According to PBEsol, HfPd8Al2 [Immm] has a calculated band-gap energy of 0.00 eV.

At the HSE06 level, a thin (100)-oriented layer of LaTi₂Ga₄ (thickness ≈ 14 Å, indices referred to the ordered cell) shows a calculated band-gap energy of 0.00 eV.

According to HSE06+D3, a 2D slab of As₂SSe₂ [#166] (3-layer stack) has a calculated band-gap energy of 1.06 eV. Measurements on bulk As2SSe2 (amorphous) find an optical gap of 1.62 eV (298 K, photon energy where absorption coefficient is about 8 cm-1, optical transmission).

According to HSE06, SnPb₇S₂Se₄Te₂ [#139] has a calculated band-gap energy of 0.40 eV.

According to r2SCAN, a (100)-oriented surface of ZrTiAs [#139] (thickness t = 7.5 Å) has a calculated band-gap energy of 0.00 eV.

At the MGGAC level, a (010)-oriented surface of Sr₅Ca₂ [#12] (thickness t = 8.7 Å) shows a calculated band-gap energy of 0.00 eV.

According to LDA, IrPtNi₂Al₄ [#107] has a calculated band-gap energy of 0.00 eV.

At the HSE06 level, the (11-20) surface of Ga2Al2NP3 [P3m1] (7.3 Å film) shows a calculated band-gap energy of 2.44 eV.